Crystal; Case; Theory; Remark; Result
polar o-ZrO2 with 3.12% of the cations replaced by Si; stress-free, one quasi-random Zr31SiO64 cell; HSE06 hybrid DFT; not checked against measurements; ε_∞ (mean) 4.64
monoclinic HfO2(001) with a bridging hydroxyl coverage of 7.6 OH/nm²; "reaction O-Hf(NEtMe)3* + H2O → O-Hf(NEtMe)2(OH)* + HNEtMe (co-reactant's ligand exchange; following O-H* + Hf(NEtMe)4 → O-Hf(NEtMe)3* + HNEtMe; the grafted Hf is bonded to two O and one OH of the surface), 1.06 nm² cell"; RPBE//r²SCAN+rVV10; not checked against measurements; "adsorption energy before reaction (negative if bound) -0.26 eV; overall reaction energy, from separated reactants to separated products -0.76 eV; reaction energy for the lowest-energy site found, between separated reactants and separated products -2.13 eV; reaction energy ΔE, separated reactants → adsorbed products (before desorption) 0.08 eV; desorption energy of the gas-phase product -0.84 eV"
a-Si3N4 with 4.3 NH2/nm² and 4.3 NH/nm²; reaction N-H* + Hf(OtBu)4 → N-Hf(OtBu)3* + tBuOH (Hf(OtBu)4 = tetrakis(tert-butoxo)hafnium), 2.33 nm² cell; rev-vdW-DF2//r²SCAN+rVV10; "r2SCAN+rVV10 missed its lab check on barriers; its edge-sharing tetrahedra may be unusually reactive; one patch of a glass that a learned potential made; the slab has a lower form"; "activation barrier from the adsorbed state 0.48 eV; E_TS relative to the separated reactants -0.64 eV"
HfCl2⁻ formation through loss of neutral NH2 in DEA to gaseous HfCl2(NH2); -; r²SCAN-D4//ωB97X-D3(BJ); not checked against measurements; 0 K thermochemical threshold energy 3.41 eV
H-terminated Ge(001)-(2×1) except at the reaction site; reaction NH3(g) → NH2* + H* (dissociative adsorption) at the two atoms of one dimer (bare Ge and bare Ge), 2.56 nm² cell; rev-vdW-DF2//r²SCAN+rVV10; r2SCAN+rVV10 missed its lab check on barriers; "activation energy from the adsorbed state 1.27 eV; E_TS relative to separated reactants 0.29 eV; backward reaction barrier 1.06 eV"
the gas-phase dissociative ionization e⁻ + SnH2(py) → SnH2 + pyridine⁺ + 2 e⁻; py: pyridine; ωB97M-V//ωB97X-D3(BJ); not checked against measurements; 0 K thermochemical threshold energy 10.03 eV
aqueous [VO(C2H3O2)(OH)2(H2O)]; "distorted octahedral, singlet, ligand bound by 2 carboxyl O; ligand, in any protonation state: acetate"; ωB97M-V/SMD//B3LYP-D4 with no outer waters; -; "q_IAO(V) 1.48 e; intrinsic atomic orbital charge on the acetate ligand -0.50 e; mean q_IAO per OH ligand -0.33 e; IAO charge on the water ligand 0.09 e; O(oxo) IAO charge -0.42 e; charge of the most positive hydrogen atom in the intrinsic atomic orbital basis 0.425 e"
α-cristobalite SiO2(101) with 4.9 single Si-OH groups per nm²; "reaction O-AlEt2* + H2O + H2O → O-AlEt(OH)* + C2H6 + H2O (co-reactant's ligand exchange; following O-H* + AlEt3 → O-AlEt2* + C2H6; the grafted Al is bonded to one O and one OH of the surface), 1.63 nm² cell"; transition-state theory on RPBE//r²SCAN+rVV10; r2SCAN+rVV10 missed its lab check on barriers; "log₁₀ of the first-order rate constant for reaction from the adsorbed state, in s⁻¹, at 100 °C 4.3; log₁₀ of the first-order rate constant for reaction from the adsorbed state, in s⁻¹, at 200 °C 5.9; log₁₀ of the first-order rate constant for reaction from the adsorbed state, in s⁻¹, at 300 °C 7.0; log₁₀ of the first-order rate constant for reaction from the adsorbed state, in s⁻¹, at 400 °C 7.7"
clean amorphous InGaZnO4; "surface Zn atom (bonded to 3 O, and to Cl of the adsorbate; 1.7 Å below the adsorbate-free surface's top heavy atom) beside intact adsorbed SiMe3Cl, coverage 0.86 per nm²"; r²SCAN ΔSCF on r²SCAN+rVV10 geometries; "its lab check passed, but had no case like this; one small patch, and a learned potential made the glass; its calibration, in a metal, may not carry over; at best metastable, as a reacted form is lower"; Zn 2p3/2 core ionization energy (relative to the vacuum level of the surface with no adsorbate, calibrated using one experimental peak) 1027.66 eV
CH2CN* → CHCN* + H* on the Si-terminated CoSi2(111) surface; -; optB88-vdW//rev-vdW-DF2; the same calculation in rev-vdW-DF2 missed its lab check; forward barrier E_a,fwd, referenced to the adsorbed reactant 0.98 eV
bare Mo(110); "reaction MoOCl4 → MoOCl3* + Cl* at a full inhibitor layer of bis(dimethylamino)dimethylsilane (bound by SiMe2(NMe2)2 → SiC6H17N2* + ½ H2; 2.0 per nm²), 1.54 nm² cell, gas at 10 Pa"; transition-state theory on r²SCAN+rVV10; "not checked against measurements; a product has no bond to the surface, and might desorb; an upper limit; the adsorbed precursor is ionized, so this holds only at about one per cell; the inhibitors move aside, over an unknown barrier; with estimated vibrations"; "log10 of the net rate per site in s⁻¹ at 250 °C, for this reaction in the absence of competing ones 4.2; log10 of the net rate per site in s⁻¹ at 400 °C, for this reaction in the absence of competing ones 4.1; log10 of the net rate per site in s⁻¹ at 550 °C, for this reaction in the absence of competing ones 4.1"
gaseous Zr(SiCl3)Cl3; name: trichloro(trichlorosilyl)zirconium; B2GP-PLYP-D3(BJ)//ωB97X-D3(BJ); not checked against measurements; "vertical IP 9.69 eV; AIE (cation rearranges) 8.84 eV; vertical first electron affinity 1.78 eV; EA (adiabatic) 2.30 eV; VDE (anion) 2.71 eV"